Calculated properties

r2SCAN+rVV10 run on CsPd2Cl5 (space group Pnma) finished: energy above hull = 25 meV/atom, cohesive energy = 3.17 eV/atom, density = 4.08 g/cm³